DFT results

[MACE-MPA-0 (machine-learned potential)] Ga5AlN3As3 (P3m1, no. 156), Ga-site Sn (Sn_{Ga}) (site 5 of 5), on 1 of 15 sublattice sites: ΔE_sub = 1.1 eV
[r2SCAN] YbMgSn (P31m), In substituting for Sn (next to 3 Mg and 6 Yb), 1 in 9 (remark: doubtful): lattice parameter a = 7.603 Å, lattice parameter c = 4.647 Å, mean dopant-site bond length (CN = 9) = 3.121 Å
[r2SCAN] CrZrTaC3 (Imm2, no. 44): electronic DOS in a window of about ±0.4 eV centered on the Fermi energy = 0.261 states/eV per atom, spin polarisation near the Fermi level = 37.88 %, maximum local spin moment = 2.400 μ_B
[MVS] Al2S3 (R-3, no. 148), Al-site Si (Si_{Al}) (site 2 of 3), on 1 of 16 sublattice sites: net spin magnetisation per cell = 1 μ_B, maximum local spin moment = 0.263 μ_B
[PBEsol] Ti3AsSe3 (P63/m), (0001) surface, 7.0 Å film: WF = 4.5 eV
[r²SCAN+D3(BJ)-ATM] HfTi4S4Se6 (P3m1, no. 156): electronic DOS in a window of about ±0.4 eV centered on the Fermi energy = 0.288 states/eV per atom
[PBEsol] V4O2HF7 (P1): net spin moment = 0.6 μ_B/atom
[rSCAN] In4Ga2PAs5 (Pm) (remark: doubtful: it includes the strain energy of another functional's geometry): E_form = -0.4 eV/atom
[r2SCAN] Ti2Mo2N3 (I4/mmm, no. 139), neutral N-site vacancy (V_{N}) (next to 2 Mo and 4 Ti), relative to the pure elements, supercell of 35 atoms: energy of formation = 2.7 eV
[optPBE-vdW] WMoPtAl9 (P312, no. 149): electronic DOS in a window of about ±0.4 eV centered on the Fermi energy = 0.484 states/eV per atom
[r2SCAN] FeCo4Al5 (P4/mmm, no. 123): volume per atom = 11 Å³ per atom
[r2SCAN] Ba2SrAg (R3m, no. 160), neutral H at an interstitial site (H_{i}), cell size N_atoms = 28: maximum atomic displacement in the host lattice = 0.206 Å
[SOGGA] wolframite-type GaTaO4(0 1 0) (P2/c, no. 13), slab thickness = 16.7 Å: electron affinity (EA) = 4.2 eV
[r2SCAN] TiNi8(1 0 0) (I4/mmm, no. 139), slab thickness = 3.7 Å: average nearest-neighbor distance ⟨dNN⟩ = 2.366 Å, film thickness (nucleus to nucleus) = 2.377 Å, smallest interatomic separation = 2.242 Å
[r2SCAN] Hf2WGa2 (P4/mbm, no. 127): volume per atom = 17 Å³ per atom
[r2SCAN] WAl12 (Im-3), Si substituting for Al, 1 in 24 (remark: doubtful): ΔE_sub = 0.2 eV
[r2SCAN] Cd3ZnO4 (Cmmm, no. 65), neutral Zn on the Cd site (Zn_{Cd}) (site 1 of 2), relative to the pure elements, supercell of 32 atoms: energy of formation = -0.4 eV
[r2SCAN] Ta5W3(1 1 0) (P4/mmm, no. 123), slab thickness = 6.8 Å (remark: doubtful): electronic DOS in a window of about ±0.2 eV centered on the Fermi energy = 0.822 states/eV per atom
[HLE17] Pt2Cu5Zn (Pbam, no. 55): electronic DOS in a window of about ±0.4 eV centered on the Fermi energy = 0.200 states/eV per atom
[r2SCAN] wurtzite-derived BeSiN2, Si-site Pd (Pd_{Si}), on 1 of 16 sublattice sites: net spin magnetisation per cell = 2 μ_B, maximum local spin moment = 0.645 μ_B
[PBEsol] Sc2AlSi2 (Immm, no. 71), neutral Si-site vacancy (V_{Si}), cell size N_atoms = 40: electronic DOS in a window of about ±0.4 eV centered on the Fermi energy = 0.484 states/eV per atom
[PET-OMAD-S (machine-learned potential)] PdAu3(10-10) (P63/mmc, no. 194), slab thickness = 9.8 Å: surface energy γ = 1.1 J/m²
[PBEsol+D3] NaMg2AlS4 (I-42m, no. 121), neutral Mg on the Al site (Mg_{Al}), cell size N_atoms = 64: net spin magnetisation per cell = 1 μ_B, maximum local spin moment = 0.152 μ_B
[PBEsol] PtPd14Bi (Amm2, no. 38), neutral Pd-site vacancy (V_{Pd}) (site 5 of 7), relative to the pure elements, supercell of 32 atoms: energy of formation = 1.5 eV